| crystal | space group | method | result |
|---|---|---|---|
| γ-indium monoselenide | R3m | optB86b-vdW | volume 29.7 Å³ per atom |
| trititanic acid | C2/m | LAK | formation energy -2.71 eV per atom |